Calculated properties

With G0W0@ωB97X-D3(BJ)//ωB97X-D3(BJ), we obtain for gaseous SbH2(NiPr2) (name: (diisopropylamido)dihydridoantimony) (remark: not checked against measurements) an ionization energy of occupied level 20, counted from the highest, degenerate levels grouped of 24.9 eV and an ionization energy of occupied level 21, counted from the highest, degenerate levels grouped of 27.4 eV.

With G0W0@ωB97X-D3(BJ)//ωB97X-D3(BJ), we obtain for gaseous SiEt(NMe2)3 (name: tris(dimethylamino)(ethyl)silane) (remark: not checked against measurements) an ionization energy of occupied level 20, counted from the highest, degenerate levels grouped of 21.0 eV, an ionization energy of occupied level 21, counted from the highest, degenerate levels grouped of 22.7 eV, an ionization energy of occupied level 22, counted from the highest, degenerate levels grouped of 23.9 eV, an ionization energy of occupied level 23, counted from the highest, degenerate levels grouped of 27.2 eV and an ionization energy of occupied level 24, counted from the highest, degenerate levels grouped of 27.8 eV.

Calculations on gaseous InCl2(NC4H8) (name: dichloro(pyrrolidino)indium) with G0W0@ωB97X-D3(BJ)//ωB97X-D3(BJ) (remark: not checked against measurements) yield an ionization energy of occupied level 20, counted from the highest, degenerate levels grouped of 23.9 eV, an ionization energy of occupied level 21, counted from the highest, degenerate levels grouped of 24.3 eV, an ionization energy of occupied level 22, counted from the highest, degenerate levels grouped of 25.6 eV, an ionization energy of occupied level 23, counted from the highest, degenerate levels grouped of 25.6 eV, an ionization energy of occupied level 24, counted from the highest, degenerate levels grouped of 25.9 eV and an ionization energy of occupied level 25, counted from the highest, degenerate levels grouped of 25.9 eV.